Simulation summary

Compound & System & Method & Remark & In 1s BE shift (initial state only) vs. mean In BE of the defect-free film [eV] & In 1s binding energy shift in the initial-state approximation, relative to the same atom without the defect [eV] \\
\hline
InGaZnO$_4$ (amorphous, low density, 4.75 g/cm³) & In atom (bonded to 4 O; to 5 O without the defect; 2.44 Å from the defect) at an O vacancy holding two H (charge 0; as two H on metals; the missing O was bonded to 2 In and 1 Ga; nearest metals Ga at 1.7 Å, In at 2.0 Å, In at 2.4 Å, Ga at 3.3 Å and Zn at 3.8 Å) & r2SCAN & not checked against measurements; a learned potential made the glass; with the core hole its sign may differ & 0.39 & 0.52 \\